According to r²SCAN, the intermetallic LaY₂In₃(110) surface (P4/mmm) (10.6 Å slab) has a density of states within about 0.2 eV of the Fermi level of 0.674 states/eV per atom.
At the PBEsol level, the intermetallic Nb₄Ru(100) surface (C2/m) (12.9 Å slab) shows a density of states within about 0.2 eV of the Fermi level of 0.925 states/eV per atom.
According to vdW-DF, the (0001) surface of Ti2Pd2Sn (R-3m) (14.2 Å film) has a density of states within about 0.2 eV of the Fermi level of 0.830 states/eV per atom, a spin polarisation near the Fermi level of 34.31 % and a largest spin moment on one atom of 0.707 μB.
According to r²SCAN, the (101) surface of MgV2Rh3 (P4/mmm) (10.9 Å film) has a density of states within about 0.2 eV of the Fermi level of 0.802 states/eV per atom.